With DFT (r2SCAN), we obtain for a Pt3Sn/InGaP2(001) Schottky contact a γ_int of 0.09 J/m^2.